monoclinic Cd5Se2Te3 in Cm, No. 8, neutral cadmium-on-tellurium antisite (CdTe) (site 3 of 3), 30-atom cell, chemical potentials of the pure elements by RPBE (remark: doubtful: it includes the strain energy of another functional's geometry) → formation energy 2.79 eV
monoclinic Al2As3Ga2Sb in C2, No. 5 by PBEsol → lattice constant a 12.91 Å, lattice constant b 5.796 Å, lattice constant c 5.797 Å
wurtzite-derived zinc silicon nitride, (010) surface, slab thickness = 15.6 Å by LDA → electron affinity 3.40 eV
tetragonal Fe2Ni9Pt in P4/mmm, No. 123 by EAM (force field) → elastic constant C44 116.5 GPa, Poisson's ratio (Hill average) 0.323
hexagonal NiPt in P-6m2, No. 187, (11-20) surface, slab thickness = 5.4 Å by vdW-DF-cx → work function 5.05 eV
monoclinic MoReS4 in Cm, No. 8, nanosheet, layer number N = 1 by optB86b-vdW → work function 4.68 eV
Ti2Cl3Br3 in R3, sheet, 2 layers by r²SCAN+D3(BJ)-ATM → net magnetic moment 0.25 μB/atom
monoclinic MoO8V2 in Cm, No. 8, nanosheet, layer number N = 1 by r²SCAN+rVV10 → hole mass (harmonic mean over directions) 5.827 m_e
orthorhombic hafnia in Pca2_1, No. 29, neutral missing hafnium atom (VHf), 24-atom simulation cell by r2SCAN → mean outward shift of the defect site's first shell of neighbours 0.212 Å, largest shift of a host atom 0.759 Å
InGa3As4 in P-43m, neutral As interstitial, 32-atom cell by LDA (remark: doubtful: the moment doesn't fit the electron count, so bands are partly filled on this k-mesh) → calculated gap between filled and empty levels 0.000 eV
orthorhombic Cd3SSe2 in Cmc2_1, No. 36, (010) surface, slab thickness = 11.0 Å by PBEsol → surface energy 0.33 J/m2
cubic tin disulfide in Fd-3m, No. 227 by LDA (remark: doubtful: it includes the strain energy of another functional's geometry) → formation energy -0.51 eV/atom; vs measured: SnS2 (P-3m1): formation enthalpy = -153.6 kJ/mol (298 K)
cubic Li2MgPb in Fm-3m, No. 225, neutral missing lithium atom (VLi), 32-atom simulation cell by PW91 (remark: doubtful) → density of states within about 0.4 eV of the Fermi level 0.253 states/eV per atom
tetragonal MgO4Zn3 in I-42m, No. 121, neutral magnesium-on-zinc antisite (MgZn) (site 1 of 2), 32-atom cell, chemical potentials of the pure elements by PBEsol → formation energy -2.41 eV
TiCoNi2Al2 in Amm2, (010) surface, 8.1 Å film by r²SCAN+rVV10 → work function 4.67 eV
YScAlN3 in P3m1, (11-20) surface, 7.9 Å film by PBE (remark: doubtful: it includes the strain energy of another functional's geometry) → surface energy 2.01 J/m2
tetragonal NbRu4TaTi2 in P4/mmm, No. 123, substitutional bismuth on the tantalum site (BiTa), site fraction 1/4 by PET-OMAD-S (machine-learned potential) → substitution energy 1.75 eV
lead(II) sulfide, (001)-oriented film, about 12 Å thick, with cadmium in place of the outermost lead by r²SCAN+rVV10 → calculated smallest direct gap 1.592 eV
orthorhombic GaInN8Sc4Y2 in Fmm2, No. 42 by PBEsol → mean distance from Ga to its 6 nearest neighbours 2.284 Å
tetragonal CGe2Si5 in I-4, No. 82, (100) surface, slab thickness = 5.3 Å by PBEsol (remark: doubtful: it includes the strain energy of another functional's geometry) → surface energy 1.15 J/m2
monoclinic aluminium phosphate in P2_1, No. 4 by r2SCAN (remark: doubtful: it includes the strain energy of another functional's geometry) → formation energy -2.90 eV/atom; vs measured: AlPO4 (berlinite, P3121): formation enthalpy = -1733.4 kJ/mol (298.15 K)
orthorhombic O4TaTi in Cmmm, No. 65, (010) surface, slab thickness = 13.6 Å by PBE → surface energy 0.41 J/m2
monoclinic MoTe4W in Pm, No. 6, nanosheet, layer number N = 1 by optB88-vdW → work function 4.49 eV
cubic H6MgRb2Zn in Fm-3m, No. 225 by PBE → hole mass (harmonic mean over directions) 0.464 m_e
1:2 ordered perovskite barium magnesium niobate by optB88-vdW+U → calculated widest gap near the Fermi level 2.898 eV, calculated gap between filled and empty levels 2.898 eV
alpha-cadmium sulphate, (100) surface, slab thickness = 9.8 Å by LDA (remark: doubtful: it includes the strain energy of another functional's geometry) → surface energy 0.56 J/m2
Ag3In in P-3m1, neutral Ag-on-In antisite, 36-atom cell by r2SCAN (remark: doubtful) → density of states within about 0.4 eV of the Fermi level 0.296 states/eV per atom
monoclinic GeS4Sn in P2/m, No. 10, nanosheet, number of layers: 2 by PBE0@PBE → electron affinity 5.06 eV
tetragonal SbTeTh in P4/nmm, No. 129, (100) surface, slab thickness = 8.8 Å by r2SCAN → electron affinity 3.86 eV
cubic CdTe4Zn3 in P-43m, No. 215 by PBEsol → volume 29.2 Å³/atom
YInAlGaO6 in R3 by PBEsol → elastic constant C33 199.1 GPa, elastic constant C44 78.19 GPa, highest zone-centre vibration of the computed cell 681.7 cm⁻¹, energy of mixing from In2AlGaO6 and Y2AlGaO6 in the R3 structure 17.91 meV/atom, Poisson's ratio (Hill average) 0.283, longitudinal speed of sound in a polycrystal 6.665 km/s
orthorhombic S5Ta2 in Pmmn, No. 59, (010) surface, slab thickness = 15.0 Å by WC (remark: doubtful: it includes the strain energy of another functional's geometry) → surface energy 0.63 J/m2